Calculated properties

Cu₃SbS₄ in Pmn2₁ by DFT-r2SCAN -> rms displacement at 298 K (S, a) 0.102 Å, rms displacement at 298 K (S, b) 0.101 Å, rms displacement at 298 K (S, c) 0.096 Å
Y4O4S3 in Amm2 by DFT-r2SCAN -> highest polar longitudinal frequency 572 cm-1